Calculated properties

## Ac5Am in Cmmm
r2SCAN results
distance between nearest actinium atoms: 3.97 angstrom
shortest Ac–Am distance: 3.97 angstrom

## CuNi3Se8 in C2/m
r2SCAN results
CIELAB lightness L*: 83
redness (a*): -2
color parameter b*: 5
C*: 5

## Sc6AsSe2S3 in C2/m
r2SCAN results
plasma frequency: 3.66 eV
root mean square (RMS) electron velocity on the Fermi surface: 4.69 ×10⁵ m/s
resistivity–mean free path product (ρλ): 18.4 ×10⁻¹⁶ Ω m²
minimum plasma frequency: 2.96 eV
highest plasma frequency ω_p in any direction: 3.98 eV
product of bulk resistivity and mean free path (ρ_0λ) along the optimal axis: 15.9 ×10⁻¹⁶ Ω m²

## Zr5Si3 in I4/mcm
r2SCAN results
imaginary dielectric function ε_2 (interband only) at 0.5 eV: 68
imaginary dielectric function ε_2 (interband only) at 0.75 eV: 53
imaginary dielectric function ε_2 (interband only) at 1 eV: 37
imaginary dielectric function ε_2 (interband only) at 1.25 eV: 24
imaginary dielectric function ε_2 (interband only) at 1.5 eV: 17
imaginary dielectric function ε_2 (interband only) at 2 eV: 14